baddeleyite (ZrO2), Cl replacing O complexed with Nb replacing Zr, charge +1, spin 1/2, on the O site with 3 Zr at a mean 2.09 Å, about C1 symmetry by PBEsol on HSE06 geometries → net spin on all the Cl atoms 0.03 electrons, net spin on all the Nb atoms 0.63 electrons, net spin on all the O atoms 0.23 electrons, net spin on all the Zr atoms 0.11 electrons